Calculations on ScYCTe (P6_3mc, no. 186) with mBEEF yield a density of states within about 0.2 eV of the Fermi level of 0.147 states/eV per atom.

With SCAN, we obtain for AlZnY4 (P4/mmm, no. 123) a density of states within about 0.2 eV of the Fermi level of 1.055 states/eV per atom.

Calculations on TiCo2Si2 (I4/mmm, no. 139) with r2SCAN yield a density of states within about 0.2 eV of the Fermi level of 0.485 states/eV per atom, a Drude plasma energy (mean over directions) of 4.380 eV, a Drude plasma energy (in the basal plane) of 3.677 eV, a Drude plasma energy (along c) of 5.523 eV, a resistivity times mean free path, ρλ (mean over directions) of 11.59 10⁻¹⁶ Ω m² and a resistivity times mean free path, ρλ (in the basal plane) of 15.35 10⁻¹⁶ Ω m².

Calculations on VHfN2 (I4_1/amd, no. 141) with AM05 (remark: not the ground state) yield a density of states within about 0.2 eV of the Fermi level of 0.782 states/eV per atom, a spin polarisation near the Fermi level of 49.12 % and a largest spin moment on one atom of 1.053 μB.

Calculations on Mn2CSb (P6_3/mmc, no. 194) with HSE06 yield a density of states within about 0.2 eV of the Fermi level of 0.358 states/eV per atom, a spin polarisation near the Fermi level of 23.11 % and a largest spin moment on one atom of 4.003 μB.

With MS2, we obtain for W2B (I4/mcm) (+1.5% biaxial strain in the (110) plane, other dimensions held) a density of states within about 0.2 eV of the Fermi level of 0.578 states/eV per atom.

With AM05, we obtain for Ga3Al2P2Bi3 (R3m) a density of states within about 0.2 eV of the Fermi level of 0.063 states/eV per atom.

With HSEsol, we obtain for MoSi (Pm-3m) a density of states within about 0.2 eV of the Fermi level of 0.905 states/eV per atom and a mean Fermi velocity of 5.351 10⁵ m/s.

Calculations on Mo3NbTa2 (R-3m, no. 166) with OFR2 yield a density of states within about 0.2 eV of the Fermi level of 0.698 states/eV per atom.

With r2SCAN, we obtain for Ga2Au2Ir2TiHf (P-4m2, no. 115) a density of states within about 0.2 eV of the Fermi level of 0.432 states/eV per atom.

Calculations on Zn2Co2Ge (P-3m1, no. 164) with HSE06 yield a density of states within about 0.2 eV of the Fermi level of 0.380 states/eV per atom, a shear modulus (Hill average) of 58.40 GPa, a Young's modulus (Hill average) of 154.4 GPa, an elastic constant C11 of 245.5 GPa, an elastic constant C12 of 138.5 GPa and an elastic constant C13 of 71.13 GPa.

Calculations on ZnPtAgHf (I-4m2, no. 119) (in the unit cell of HfRhPtZn) with HSE06 yield a density of states within about 0.2 eV of the Fermi level of 0.369 states/eV per atom and a mean Fermi velocity of 5.477 10⁵ m/s.

Calculations on BaAgSn (P-6m2) with WC (remark: doubtful) yield a density of states within about 0.2 eV of the Fermi level of 0.381 states/eV per atom.

Calculations on FeNi2Te4 (C2/m) (at 10 GPa) with HSE06 yield a density of states within about 0.2 eV of the Fermi level of 0.366 states/eV per atom.

With r2SCAN, we obtain for CuNi2Ru (P-6m2, no. 187) (-2.25% strain along [1-100], no Poisson relaxation) a density of states within about 0.2 eV of the Fermi level of 0.978 states/eV per atom, a mean Fermi velocity of 3.479 10⁵ m/s, a Drude plasma energy (mean over directions) of 6.247 eV, a resistivity times mean free path, ρλ (mean over directions) of 6.384 10⁻¹⁶ Ω m², an energy relative to the unstrained cell of 6.711 meV/atom and a uniaxial stress, positive in tension of -8.661 GPa.

With r2SCAN, we obtain for LaCo2Ga (R-3m) a density of states within about 0.2 eV of the Fermi level of 0.565 states/eV per atom, a mean Fermi velocity of 3.795 10⁵ m/s, a spin polarisation near the Fermi level of -22.74 % and a largest spin moment on one atom of 1.676 μB.

With r2SCAN, we obtain for Al4AgMg (C2/m, no. 12) (+2.4% biaxial strain parallel to (001), zero out-of-plane strain) a density of states within about 0.2 eV of the Fermi level of 0.354 states/eV per atom, an energy relative to the unstrained cell of 10.15 meV/atom and a mean in-plane stress, positive in tension of 3.680 GPa.

Calculations on CoTa2 (I4/mcm, no. 140) (biaxially strained by -1% in the (110) plane) with vdW-DF-cx (remark: doubtful: the average over energy may be far from the value at the Fermi level itself, and can even change the other way) yield a density of states within about 0.2 eV of the Fermi level of 0.837 states/eV per atom.

Calculations on Al2ZrHf3 (P-3m1, no. 164) (in the unit cell of Hf3NbAl2) with PBEsol yield a density of states within about 0.2 eV of the Fermi level of 0.884 states/eV per atom, a Drude plasma energy (mean over directions) of 4.140 eV, a Drude plasma energy (in the basal plane) of 3.783 eV, a Drude plasma energy (along c) of 4.774 eV, a resistivity times mean free path, ρλ (mean over directions) of 11.22 10⁻¹⁶ Ω m² and a resistivity times mean free path, ρλ (in the basal plane) of 13.10 10⁻¹⁶ Ω m².

Calculations on Al3Ag (Cmcm, no. 63) with TPSS yield a density of states within about 0.2 eV of the Fermi level of 0.361 states/eV per atom.

With optB88-vdW, we obtain for Pt2MoW (Pmmm, no. 47) a density of states within about 0.2 eV of the Fermi level of 0.837 states/eV per atom and a mean Fermi velocity of 3.594 10⁵ m/s.

Calculations on Al2PtRh (Cmmm, no. 65) (in the unit cell of RhNiAl2) with HSE06 (remark: doubtful: it relaxed to a cell whose proportions differ from the given one's by over 8%) yield a density of states within about 0.2 eV of the Fermi level of 0.242 states/eV per atom and a mean Fermi velocity of 9.073 10⁵ m/s.

With optB88-vdW, we obtain for AlZn3 (C2/m, no. 12) a density of states within about 0.2 eV of the Fermi level of 0.285 states/eV per atom, a mean Fermi velocity of 13.64 10⁵ m/s, a shear modulus (Hill average) of 20.52 GPa, a Young's modulus (Hill average) of 56.32 GPa, a Poisson's ratio (Hill average) of 0.372 and a longitudinal speed of sound in a polycrystal of 4.079 km/s.

With LDA, we obtain for PdRh2 (Immm) a density of states within about 0.2 eV of the Fermi level of 1.788 states/eV per atom and a mean Fermi velocity of 3.140 10⁵ m/s.

With r2SCAN, we obtain for Ge3Sn3C2 (Cm, no. 8) a density of states within about 0.2 eV of the Fermi level of 0.107 states/eV per atom.

Calculations on TiWN (C2/m, no. 12) (in the unit cell of WMoN) with r2SCAN yield a density of states within about 0.2 eV of the Fermi level of 0.634 states/eV per atom, a Drude plasma energy (mean over directions) of 3.110 eV and a resistivity times mean free path, ρλ (mean over directions) of 14.85 10⁻¹⁶ Ω m².

Calculations on AlAuNb (P-6m2, no. 187) with r2SCAN yield a density of states within about 0.2 eV of the Fermi level of 0.597 states/eV per atom, a mean Fermi velocity of 2.888 10⁵ m/s, a Drude plasma energy (mean over directions) of 3.034 eV, a Drude plasma energy (in the basal plane) of 3.149 eV, a Drude plasma energy (along c) of 2.789 eV and a resistivity times mean free path, ρλ (mean over directions) of 16.82 10⁻¹⁶ Ω m².

Calculations on Hg5S4Se (I4/mmm, no. 139) with r²SCAN+rVV10 yield a density of states within about 0.2 eV of the Fermi level of 0.406 states/eV per atom.

Calculations on NbW (P2_1/m, no. 11) with r2SCAN yield a density of states within about 0.2 eV of the Fermi level of 0.682 states/eV per atom, a mean Fermi velocity of 6.027 10⁵ m/s, a Drude plasma energy (mean over directions) of 7.591 eV and a resistivity times mean free path, ρλ (mean over directions) of 7.260 10⁻¹⁶ Ω m².

Calculations on WV3 (Fm-3m, no. 225) with HSE06 yield a density of states within about 0.2 eV of the Fermi level of 1.062 states/eV per atom and a mean Fermi velocity of 5.566 10⁵ m/s.

With HISS, we obtain for Ti3Mo3Sb2 (R32) a density of states within about 0.2 eV of the Fermi level of 0.271 states/eV per atom.

Calculations on GaZn2Sc3 (P-3m1, no. 164) (biaxially strained by -1.6% in the (0001) plane) with LDA yield a density of states within about 0.2 eV of the Fermi level of 0.814 states/eV per atom.